GGA-PBE gives Mg3Zn4O7 (R3m) (ordering with R3m symmetry, 14% of pairs unlike) a D_calc of 4.300 g/cc, an average nearest-neighbour interatomic distance of 1.997 Å, a unit-cell edge length a of 3.268 Å and a unit cell dimension c of 55.93 Å.
r²SCAN gives Pt2GeSi (Pmma) (-2% biaxial strain in the (001) plane) (remark: doubtful) an elastic strain energy of 10.03 meV atom⁻¹.
rev-vdW-DF2 gives boron nitride (P-6m2) a bulk modulus of 140 GPa. As measured, BN (c-BN, F-43m) has a bulk modulus of 377 GPa.
GGA-PBEsol gives rutile SnO2 (P42/mnm) (+2% uniaxial strain along [001]) an elastic strain energy of 4.251 meV atom⁻¹ and a longitudinal stress in uniaxial tension (+) or compression (−) of 5.612 GPa.
SevenNet-0 (machine-learned potential) gives MnVSb2 (P-3m1) (remark: without LO-TO splitting) an ω_max(Γ) of 226 cm-1.
LDA predicts that TaNbVN3 (P3m1) (-1.5% uniaxial strain along [0001]) has a D(E) averaged from about 0.2 eV below to about 0.2 eV above E_F of 0.150 states/eV per atom, an elastic strain energy of 5.955 meV atom⁻¹ and a longitudinal stress in uniaxial tension (+) or compression (−) of -12.71 GPa.
GGA-PBE gives GaB2As3 (Imm2) (+0.5% biaxial strain in the (001) plane) an electron effective mass m* of 0.28 m₀.
PET-MAD-S 1.6 (machine-learned potential) gives Sr2In2AlPb (P3m1) (ε_[1-100] = +1.2%, uniaxial) (remark: doubtful: it relaxed to a cell whose proportions differ from the given one's by over 8%) a volume of 30.9 Å³/atom.
GGA-PBE predicts that Li2RhAl (F-43m) has a D(E) averaged from about 0.2 eV below to about 0.2 eV above E_F of 0.328 states/eV per atom and an average electron speed at the Fermi level of 7.887 10⁵ m/s.
GGA-PBEsol predicts that Li2PbZrSe4 (Pmm2) (pressure: 2 GPa) has a unit-cell edge length a of 3.861 Å, a lattice constant b of 5.442 Å, a unit cell dimension c of 8.266 Å, a D_calc of 6.006 g/cc, an average nearest-neighbour interatomic distance of 2.682 Å and a ⟨d_NN⟩ (Zr site, 6-fold coordination) of 2.690 Å.
vdW-DF-cx gives In3GaSe3S (P3m1) (-1.2% (0001) biaxial strain) a volume of 27.1 Å³/atom.
GGA-PBE predicts that Li2MnV3O8 (R3m) (at 2 GPa, started as R3) has a largest single-site spin moment (m_max) of 3.620 μB and an enthalpy relative to the R3m phase of 0.00 meV atom⁻¹.